{"formula": "bare RuAl(110) following fluorine adsorption, 23.9 × 10¹⁴ cm⁻² F added", "case": "1.00 nm² cell", "xc": "r2SCAN+rVV10", "remark": "a rebuilt layer, which a real surface needn't reach; from a provisional projection; r2SCAN+rVV10's magnetism here may be an artefact", "average Al-Ru back-bond ICOHP before surface modification (bonds that stay intact, surface Al that receives 3 added F) [eV]": -1.52, "avg. ICOHP (Al–Ru back bonds, intact), after modification, surface Al bound to 3 added F [eV]": -3.30}
{"formula": "initially clean Ru(10-10) after adsorption of 2.2 O atoms per nm²", "case": "0.92 nm² cell", "xc": "r2SCAN+rVV10", "remark": "from a provisional projection; r2SCAN+rVV10's magnetism here may be an artefact", "initial-state average ICOHP of the back bonds to Ru left unbroken, for surface Ru that gains 1 added O neighbors [eV]": -1.61, "mean ICOHP of the intact Ru–Ru back bonds after modification, for surface Ru bonded to 1 added O [eV]": -1.45}